| Compound | System | Functional | Remark | Passivation reaction energy (negative if exothermic) exchanging atoms with double hcp La and hcp Hf (Fermi level at mid-gap of amorphous HfO2) [eV] |
|---|---|---|---|---|
| an O vacancy with 2 La in place of 2 Hf beside it near the interface of amorphous HfO2 on amorphous SiO2 | 1.2 Å into the amorphous HfO2 from interface 1 | HSE | one site in one model; a nearby site is lower; a lower state of another sort isn't counted; a lower structure may be missing; a hybrid's energy for a metal is a doubtful reference; not checked against measurements | -1.20 |